{"formula": "beta-Ga₂O₃", "xc": "the study of doping limits (r2SCAN, against HSE06's band edges)", "n-type doping limit below the conduction-band bottom [eV]": -0.83}
{"formula": "CuInSnSe₄", "sg": "I4̄", "xc": "the study of doping limits (r2SCAN, against HSE06's band edges)", "n-type doping limit below the conduction-band bottom [eV]": 0.197, "p-type doping limit above the valence-band top [eV]": 0.41}
{"formula": "Ca₅P₈", "sg": "C2/m", "xc": "the study of doping limits (r2SCAN, against HSE06's band edges)", "n-type doping limit below the conduction-band bottom [eV]": -0.23, "p-type doping limit above the valence-band top [eV]": -0.08}
{"formula": "CuGa₃As₂Se₂", "sg": "P4̄m2", "xc": "the study of doping limits (r2SCAN+rVV10, against HSE06's band edges)", "n-type doping limit below the conduction-band bottom [eV]": 0.195, "p-type doping limit above the valence-band top [eV]": -0.13}
{"formula": "ordered MgSe₀.₅S₀.₅", "sg": "R3m", "xc": "the study of doping limits (r2SCAN+rVV10, against HSE06's band edges)", "n-type doping limit below the conduction-band bottom [eV]": -0.65, "p-type doping limit above the valence-band top [eV]": 0.33, "lower doping limit [eV]": -0.65}
{"formula": "NiAs-type BaO", "sg": "P6₃/mmc", "xc": "the study of doping limits (r2SCAN, against HSE06's band edges)", "n-type doping limit below the conduction-band bottom [eV]": -0.40, "p-type doping limit above the valence-band top [eV]": 0.14}
{"formula": "PbGe₄Te₄Se", "sg": "R3m", "xc": "the study of doping limits (r2SCAN, against HSE06's band edges)", "n-type doping limit below the conduction-band bottom [eV]": 0.71, "p-type doping limit above the valence-band top [eV]": -0.22}
{"formula": "Sr₂Ga₂O₅", "sg": "Pbca", "xc": "the study of doping limits (r2SCAN, against HSE06's band edges)", "n-type doping limit below the conduction-band bottom [eV]": 0.01}